## AgAl2LiSe4(101) slab (I-4)
r2SCAN+rVV10 results
surface energy: 0.59 J m⁻²

## orthorhombic O7Pb2Sb2 (Ima2)
DFT-PBEsol results
ΔEf: -1.39 eV per atom

## BiPt2S (P4/nmm)
DFT-r2SCAN results
density ρ: 13.18 g cm⁻³
energy relative to competing phases: 312 meV atom⁻¹
cohesive energy per atom: 4.25 eV per atom
density of states at the Fermi energy: 0.46 per eV per atom

## Pd5RbSb3 (Cmcm)
DFT-r2SCAN results
shear modulus: 28 GPa
E-modulus: 76 GPa